DFT results

- vacant O site in low-density amorphous InGaZnO$_4$ (mass density 4.75 g/cm³), structure 7, 168 atoms per cell: r2SCAN (remark: a learned potential made the glass; not checked against measurements) mean energy over all O sites, relative to the most stable form found (charge +2, each only locally relaxed) 1.71 eV, standard deviation of the energy over all O sites (charge +2, each only locally relaxed) 0.66 eV